DFT results

[DFT-PBEsol] TaMn4Rh (F-43m, No. 216), point defect Ti_{Mn}, 1 in every 16 substituted: substitution energy = 0.19 eV